CaAgScS3 (P2_1/m, monoclinic), nitrogen-for-sulfur substitution, lattice site 2e (0.57, 0.25, 0.37), growth environment where the defect forms most readily
functional: r²SCAN with HSE06 band edges
formation energy with Fermi level in mid gap: 2.17 eV